{"compound": "titanium monosilicide (TiSi)", "space_group": "Pnma", "system": "V_Si–H complex, H in 3-fold Ti coordination", "method": "r²SCAN", "remark": "rough, from a coarse k-mesh", "trace of the relaxation volume tensor [Å3]": -3.4}
{"compound": "amorphous HfO2 with 6.7 OH/nm²", "system": "reaction O-H* + HfCp2Cl2 → O-Hf(C5H5)2Cl* + HCl (HfCp2Cl2 = dichlorobis(cyclopentadienyl)hafnium) at a full inhibitor layer of acetic acid (bound by AcOH + OH* → C2H3O2* + H2O; 6.7 per nm²), less one molecule per cell,, at a gas pressure of 10 Pa, in a 1.19 nm² simulation cell", "method": "transition-state theory on optB88-vdW//r2SCAN+rVV10", "remark": "not checked against measurements; a lower path may exist; a surface atom is drawn up, over an unknown barrier; an unconfirmed saddle; one patch of a glass that a learned potential made; with estimated vibrations", "log10 of the rate constant from the adsorbed state in s⁻¹ at 250 °C": -4.4}
{"compound": "Σ5 (210)[001] symmetric tilt grain boundary in rock-salt TiN", "method": "GGA-PBEsol", "remark": "not checked against measurements", "W_sep [J/m²]": 2.68}
{"compound": "silicon (Si)", "space_group": "Fd-3m", "system": "magnesium interstitial at the Lomer edge dislocation, Burgers vector 1/2⟨110⟩, line along ⟨110⟩, glide plane (001), core structure: 5/7 ring, one defect per 15.4 Å of line", "method": "HSE06 on r2SCAN geometries", "remark": "not checked against measurements; the crystal between the cell's cores is strongly sheared", "most stable charge state at the dislocation core with the Fermi level at mid-gap [e]": 1, "ground-state charge of the defect in bulk material away from the dislocation, E_F at the middle of the band gap [e]": 2, "(+2/+1) transition level above the bulk valence band maximum for the defect at the dislocation core [eV]": 0.41, "(+1/0) transition level above the bulk valence band maximum for the defect at the dislocation core [eV]": 0.72, "bulk defect level (+2/+1) above E_v [eV]": 0.92}
{"compound": "amorphous In-Ga-Zn oxide (In:Ga:Zn = 2:1:1)", "system": "H atom (neighbours Zn at 1.68 Å (which has 3 O), Zn at 1.69 Å (3 O); nearest O at 2.56 and 2.65 Å) at interstitial H (charge -1; as H on metal; nearest metals Zn at 1.7 Å, Zn at 1.7 Å, In at 2.5 Å, Ga at 3.0 Å and Zn at 3.2 Å)", "method": "LAK on r2SCAN geometries", "remark": "such values missed their lab check, which had only other elements; a learned potential made the glass; usually not the lowest form at this charge", "²H QCC (C_Q) [MHz]": 0.074, "asymmetry η_Q of the quadrupole coupling tensor": 0.27}
{"compound": "a-InGaZnO4 (low density, 5.24 g/cc)", "system": "O atom (bonded to 1 In, 1 Ga and 1 Zn; 3.94 Å from the defect) at interstitial H (charge -1; as H on metal; nearest metals Ga at 1.6 Å, Zn at 1.7 Å, In at 3.3 Å, Ga at 3.4 Å and In at 3.4 Å)", "method": "r²SCAN", "remark": "such values missed their lab check; a learned potential made the glass; usually not the lowest form at this charge", "nuclear quadrupole coupling constant C_Q of ¹⁷O [MHz]": 4.80, "asymmetry η_Q of the quadrupole coupling tensor": 0.73}
{"compound": "gas-phase dissociative electron attachment e⁻ + ZnMe(CH2Ph) → Zn(CH2Ph) + CH3⁻", "method": "r2SCAN-D4//ωB97X-D3(BJ)", "remark": "not checked against measurements", "reaction threshold energy from thermochemistry at 0 K [eV]": 2.94}
{"compound": "silicon replacing aluminum at a Σ5 (310)[001] symmetrical tilt boundary in CsCl-structured RuAl", "system": "number of solute atoms per unit GB area = 3.55 nm⁻²", "method": "PBEsol + Landauer transport", "remark": "the same calculation in r2SCAN missed its lab check on pure metals' clean boundaries; may not be converged", "RA_doped − RA_clean [fΩ m²]": 0.2, "ASR (area-specific resistance) [fΩ m²]": 2.45, "average probability of electron reflection [%]": 76.3, "area-normalised Landauer conductance, G/A [×10¹⁵ S/m²]": 0.3115}
{"compound": "Pca2₁ HfO2 with 6.25% Y on cation sites, compensated by vacancies on 1.56% of O sites", "system": "(001) film, ε_xx = ε_yy = 0%, single SQS cell (Hf30Y2O63)", "method": "GGA-PBEsol", "remark": "not checked against measurements", "a [angstrom]": 5.241, "unit-cell dimension along the b axis [angstrom]": 5.033, "c lattice parameter [angstrom]": 5.071}
{"compound": "bare Ir(111)", "system": "reaction OH* → O* + H* (ligand's decomposition on a metal; following H2O → OH* + H), 1.02 nm² cell", "method": "RPBE//r2SCAN+rVV10", "forward activation energy [eV]": 0.96, "barrier for the reverse reaction [eV]": 1.12}
{"compound": "interstitial O near the a-SiO2/a-InGaZnO4 interface", "system": "6.2 Å inside amorphous InGaZnO4 from interface 2, coordinated by 1 In, 1 O and 1 Zn in the +2 charge state and by 2 Ga, 1 In and 1 Zn in the -2 state", "method": "r²SCAN", "remark": "one site in one model; the defect moves or rebonds away from this site; not converged with the cell's size; an unsure charge correction; the same calculation in HSE06 missed its lab check", "disproportionation energy U_eff for 2 D^q → D^(q+1) + D^(q−1), q = +1 [eV]": -0.15}
{"compound": "Si36N22C28H54 model of a-SiCN:H at 39 at% H", "system": "one HF molecule", "method": "r2SCAN on r2SCAN+rVV10 geometries", "remark": "not checked against measurements; the glass is a bond-switching model; for the intact gas, which may also react with the glass", "solution energy at the most stable site (relative to the free gas, negative if bound, median of 5 cells) [eV]": -0.66}